Calculated properties

DFT-PBE predicts that a neutral boron vacancy (V_B) in AlB2-type manganese diboride (supercell size: 24 atoms) has a density of states within about 0.4 eV of the Fermi level of 0.335 states/eV per atom, a net spin moment of the cell of 0.000 μB and a largest spin moment on one atom of 2.211 μB.
HSE06@PBE predicts that a neutral zinc-on-cadmium antisite (Zn_Cd) in cadmium zinc telluride (CdZn2Te3) (P3m1) (supercell size: 24 atoms) has a calculated widest gap near the Fermi level of 1.647 eV and a calculated gap between filled and empty levels of 1.647 eV.
DFT (LDA) gives the (010) surface plane of tungsten diphosphide (WP2) (Cmc2_1) (film thickness 5.6 Å) (remark: doubtful: it includes the strain energy of another functional's geometry) a surface energy of 1.77 J/m2.
SevenNet-l3i5+D3(BJ) (machine-learned potential) gives AlGaMgS4 (R3m) an energy of formation of -1.02 eV/atom.
PW91 gives the (110) surface plane of GeSiW (I4mm) (film thickness 6.9 Å) (remark: doubtful: it includes the strain energy of another functional's geometry) a surface energy of 1.85 J/m2.
DFT-r2SCAN predicts that YSc4AlGaN7 (Cm) (remark: doubtful: this method may have relaxed the cell to another structure than the given one) has a volume of 11.5 Å³/atom.
DFT-PBE predicts that TaSe2 (C2/m) (remark: doubtful: it includes the strain energy of another functional's geometry) has an energy of formation of -0.80 eV/atom.
DFT-PBE gives the (0001) surface plane of α-quartz germanium oxide (P3_121) (film thickness 5.8 Å) a calculated smallest direct gap of 1.907 eV. Experimentally, bulk GeO2 (hexagonal, quartz type, P3121) has a band gap of 6.6 eV.
r2SCAN+rVV10 gives the (010) surface of GeSiN2O (Cm) (9.0 Å film) a surface energy of 2.20 J/m2.
PET-MAD-S 1.6+D3(BJ) (machine-learned potential) gives ordered Sb2Te1.25S1.75 (Pm) a volume of 28.9 Å³/atom.
rSCAN predicts that the (0001) surface plane of alpha-cobalt (film thickness 12.1 Å) has a net moment of 1.78 μB/atom.
PET-MAD-S 1.6 (machine-learned potential) gives ordered Ga0.5Al0.5As0.5Sb0.5 (P3m1) a volume of 26.2 Å³/atom.